Calculated properties

According to PBEsol ΔSCF on r²SCAN+rVV10 geometries, a surface Au atom (bonded to 9 Au, and to Si of the adsorbate; 0.1 Å above the adsorbate-free surface's top heavy atom) beside the adsorbed product of the step SiH4 → SiH3* + H* on uncovered (111) face of gold (adsorbate coverage of 0.86 per nm²) (remark: its lab check passed, but had no case like this; the real surface's full reconstruction is left out; the product may have lower forms) has a BE(Au 4f7/2) relative to the Fermi edge with single-line experimental calibration of 84.22 eV and a ΔBE(Au 4f7/2) vs. the substrate peak of 0.28 eV.